- triclinic I₇Tl₃U (No. 1): r2SCAN+U electrons per atom (filled shells, I 5p) 5.2, band centre from the valence band top (filled shells, I 5p) -1.35 eV
- Ba$_{2}$CoO$_{4}$ (Pnma, no. 62): r2SCAN+U density 5.61 g/cm³
- YNi$_{2}$GeP (I4mm, no. 107): r2SCAN energy of formation -0.92 eV per atom
- Rb$_{2}$HgNiF$_{6}$ (Fm$\bar{3}$m, no. 225): HSE06 calculated band gap 3.52 eV